Computed values

| Formula | Space group | Functional | Theoretical VBM–CBM gap [eV] |
|---|---|---|---|
| orthorhombic CuCoAl | Pmmm | GGA-PBEsol | 0.0 |